| Formula | Functional | Remark | Activation barrier relative to the adsorbed reactant [eV] |
|---|---|---|---|
| CHOH(a) → HCO(a) + H(a) on the Ru(0001) facet | rev-vdW-DF2 | this method missed its lab check | 0.73 |
| reaction MoH2(EtCp)* → MoH2* + (EtCp)* on Mo(110) | r²SCAN+rVV10//rev-vdW-DF2 | the same calculation in rev-vdW-DF2 missed its lab check; a much lower path may exist; DFT didn't follow the whole path | 1.61 |